Computed values

| crystal | space group | functional | cell volume per atom [Å3/atom] |
|---|---|---|---|
| Mg4HfAl3B4 | P-6m2, no. 187 | r2SCAN | 15 |